Density: calculated and measured

NaLiB4O7 (Fdd2)
- calculated, DFT-r2SCAN: 2.57 g/cm³
- measured: 2.563 g/cm³ (calculated from X-ray cell, X-ray diffraction)

β-CaCr2O4
- calculated, r²SCAN+U: 4.82 g/cm³
- calculated, DFT-r2SCAN: 4.84 g/cm³
- measured: 4.87 g/cm³ (β)

TlHoTe2 (R-3m)
- calculated, DFT-r2SCAN: 7.51 g/cm³
- calculated, DFT-PBE: 7.42 g/cm³
- calculated, r²SCAN+rVV10: 7.7 g/cm³
- measured: 7.48 g/cm³ (α-NaFeO2 type, X-ray density)

alpha-ZnSO4
- calculated, DFT-HSE06: 3.83 g/cm³
- calculated, DFT-PBEsol: 3.911 g/cm³
- calculated, DFT-r2SCAN: 3.91 g/cm³
- calculated, HSEsol: 3.98 g/cm³
- calculated, DFT-PBE: 3.721 g/cm³
- measured: 3.883 g/cm³ (zinkosite, 298 K)
- measured: 3.8 g/cm³

tusionite (MnSn(BO3)2)
- calculated, DFT-r2SCAN: 4.8 g/cm³
- calculated, r²SCAN+U: 4.77 g/cm³
- calculated, DFT-PBE: 4.64 g/cm³
- calculated, PBE+U: 4.59 g/cm³
- calculated, DFT-HSE06: 4.78 g/cm³
- measured: 4.78 g/cm³ (tusionite, dolomite type, calculated from cell, X-ray)
- measured: 4.73 g/cm³ (tusionite)
- measured: 4.81 g/cm³ (tusionite)

orthorhombic CuFe2S3
- calculated, DFT-r2SCAN: 4.09 g/cm³
- measured: 4.11 g/cm³ (cubanite)
- measured: 4.026 g/cm³ (cubanite, X-ray density)
- measured: 4.1 g/cm³ (cubanite)

Ag3(NO3)2(SCN) (P-1)
- calculated, DFT-r2SCAN: 4.33 g/cm³
- measured: 4.4 g/cm³ (single crystal, X-ray density, X-ray diffraction)

pyrostilpnite (Ag3SbS3)
- calculated, r²SCAN+rVV10: 5.99 g/cm³
- calculated, DFT-HSE06: 5.56 g/cm³
- calculated, DFT-r2SCAN: 5.78 g/cm³
- measured: 5.94 g/cm³ (pyrostilpnite, specific gravity, small natural crystal aggregate)
- measured: 5.97 g/cm³ (pyrostilpnite, X-ray cell)

wollastonite (CaSiO3) (P-1)
- calculated, DFT-r2SCAN: 2.91 g/cm³
- calculated, r²SCANh: 2.93 g/cm³
- calculated, DFT-HSE06: 2.89 g/cm³
- measured: 2.9 g/cm³ (wollastonite, specific gravity)
- measured: 2.915 g/cm³ (wollastonite, triclinic)
- measured: 2.91 g/cm³ (wollastonite, triclinic, approximate, natural mineral)
- measured: 2.92 g/cm³ (wollastonite (triclinic), 293 K)

beta-HgS
- calculated, DFT (LDA): 7.774 g/cm³
- calculated, DFT-HSE06: 7.43 g/cm³
- calculated, DFT-r2SCAN: 7.381 g/cm³
- calculated, DFT-PBE: 7.134 g/cm³
- calculated, DFT-PBEsol: 7.567 g/cm³
- measured: 7.7 g/cm³ (zincblende, 300 K)
- measured: 7.73 g/cm³ (cubic, black, 293 K)
- measured: 7.712 g/cm³ (sphalerite, 298 K, X-ray density)

hexagonal Lu2Fe17
- calculated, DFT-r2SCAN: 8.43 g/cm³
- measured: 8.535 g/cm³ (Th2Ni17 type, X-ray density)
- measured: 8.536 g/cm³ (Th2Ni17 type, X-ray density)

NbO (Pm-3m)
- calculated, DFT-PBE: 7.15 g/cm³
- calculated, DFT-r2SCAN: 7.23 g/cm³
- calculated, DFT-PBEsol: 7.37 g/cm³
- calculated, r²SCAN+rVV10: 7.28 g/cm³
- measured: 7.3 g/cm³ (cubic, theoretical density)
- measured: 7.26 g/cm³ (fcc)
- measured: 7.27 g/cm³ (NaCl-related)

ekanite (Ca2ThSi8O20)
- calculated, DFT-r2SCAN: 3.38 g/cm³
- measured: 3.36 g/cm³ (ekanite, single crystal, calculated from X-ray cell)

PbSO4 (Pnma)
- calculated, r²SCAN+rVV10: 5.88 g/cm³
- calculated, DFT-r2SCAN: 5.75 g/cm³
- measured: 6.2 g/cm³ (anglesite)
- measured: 6.3 g/cm³
- measured: 6.38 g/cm³ (anglesite, measured specific gravity)

PrSF (P4/nmm)
- calculated, DFT-PBE: 5.68 g/cm³
- calculated, DFT-r2SCAN: 5.75 g/cm³
- calculated, DFT-PBEsol: 6.137 g/cm³
- calculated, r²SCAN+rVV10: 5.82 g/cm³
- measured: 5.9 g/cm³ (tetragonal PbFCl type, X-ray density)
- measured: 5.68 g/cm³ (tetragonal PbFCl type, 298 K, directly measured, not X-ray)
- measured: 5.97 g/cm³ (tetragonal PbFCl type, X-ray density)

AlB2-type ScB2 (P6/mmm)
- calculated, DFT-PBE: 3.67 g/cm³
- calculated, DFT-r2SCAN: 3.67 g/cm³
- calculated, DFT-PBEsol: 3.749 g/cm³
- measured: 3.665 g/cm³ (AlB2 type, calculated from lattice constants, X-ray)
- measured: 3.642 g/cm³ (AlB2 type)